Crystal; Space group; System; Functional; Remark; Result; experiment
AuAgS; P21/m; -; MN15-L; -; hole effective mass (harmonic mean over directions) 0.165 m_0; -
ordered GaP0.2As0.8; I-4m2; -; HSE06; -; cell volume per atom 22.4 Å³ per atom; -
Co2RuW; P4/mmm; -; HSE12s; -; calculated bandgap energy 0.00 eV; -
CuPdLa2; Amm2; -; PET-OMAD-S (machine-learned potential); doubtful: it relaxed to a cell whose proportions differ from the given one's by over 8%; formation energy -0.53 eV atom⁻¹; -
chalcopyrite silver gallium selenide; I-42d; uniaxial [110] strain of +1.6%; HSE06; -; "calculated minimum vertical band gap 1.385 eV; energy relative to the unstrained structure 1.075 meV per atom; tension-positive uniaxial stress 0.854 GPa"; unstrained AgGaSe2 (chalcopyrite, I-42d): band gap 1.8 eV (298 K, direct)
Rh2Cd2Ge; C2/m; -; WC; -; density of states within about 0.4 eV of the Fermi energy 0.429 states/eV per atom; -
BiYNa2O4; P2/m; P = 7.5 GPa; HSE12; -; calculated minimum vertical band gap 3.860 eV; -
ordered Cd0.2Zn0.8Se0.2Te0.8; Imm2; -; LDA; doubtful: it includes the strain energy of another functional's geometry; formation energy -0.41 eV atom⁻¹; -
RhCr; P4/mmm; -; HSE06; -; cell volume per atom 12.4 Å³ per atom; -
Au4PdSr; P-6m2; -; r2SCAN; -; formation energy -0.54 eV atom⁻¹; -
ordered Rb0.5K0.5CaSb; P4mm; -; PBEsol; -; "elastic modulus C33 31.33 GPa; elastic modulus C44 6.18 GPa; Poisson's ratio (Voigt–Reuss–Hill average) 0.291; longitudinal acoustic velocity (polycrystalline average) 3.177 km s⁻¹; v_t (polycrystal) 1.725 km s⁻¹; Debye temperature from elastic wave velocities 169.1 K"; -
TiAg2BeSe4; I-4; P = 3 GPa; r2SCAN; -; cell volume per atom 22.3 Å³ per atom; -
ordered Si0.5Ge0.125Sn0.375; Pmm2; +1.6% (010) biaxial strain, out-of-plane dimension fixed; r2SCAN; -; "average nearest-neighbor distance 2.515 Å; shortest bond length from Si to its first coordination sphere 2.440 Å; longest Si bond length in the first coordination shell 2.620 Å"; -
PdNiAuIn; Pmmm; -3% biaxial strain in the (001) plane; AM05; -; "density of states within about 0.2 eV of the Fermi energy 0.298 states/eV per atom; energy relative to the unstrained structure 23.29 meV per atom; avg. in-plane stress (+ = tension) -8.724 GPa"; -
Ir10CrTa; C2/m; -; r²SCAN+rVV10; -; "density of states within about 0.4 eV of the Fermi energy 0.720 states/eV per atom; spin polarization P close to the Fermi level 13.51 %; maximum local spin moment 2.369 μ_B"; -
Ru3Ti2P2; R3m; -; PET-MAD-S 1.6 (machine-learned potential); -; "Voigt–Reuss–Hill shear modulus 82.09 GPa; isotropic Young's modulus in the Voigt–Reuss–Hill (VRH) scheme 216.0 GPa; elastic modulus C11 322.4 GPa; elastic modulus C12 145.1 GPa; elastic modulus C13 138.1 GPa; elastic modulus C33 275.5 GPa"; -
BiCsSeS; Cm; -; HSE06; -; calculated bandgap energy 1.67 eV; -
HfTaCd; P4/nmm; -; GAM; -; cell volume per atom 20.9 Å³ per atom; -
MgZnO2; P4/mmm; -; PET-OMat-S (machine-learned potential); -; cell volume per atom 9.9 Å³ per atom; -
NiLaCa2Sr; P4/mmm; -; MS-B86bl; -; cell volume per atom 37.4 Å³ per atom; -
LiRbTeBr6; P312; same cell size and shape as RbLiTeCl6; r2SCAN; -; "average nearest-neighbor distance 2.682 Å; average nearest-neighbor distance at the 2-coordinate Br site 2.648 Å"; -
Al2InBP4; R3m; P = 8 GPa; PBEsol; -; cell volume per atom 17.8 Å³ per atom; -
BeHg2Zn2Se5; I-4m2; -2.4% uniaxial strain along [100]; rev-vdW-DF2; -; calculated bandgap energy 0.24 eV; -
ordered MoS0.5SeTe0.5; Pm; under biaxial strain of +2% in the (001) plane; HSE06+D3; -; calculated bandgap energy 1.14 eV; -